{"formula": "Ag", "sg": "R-3m", "case": "-3% uniaxial strain along [1-100]", "xc": "r2SCAN meta-GGA", "remark": "doubtful", "strain energy [meV per atom]": 4.561}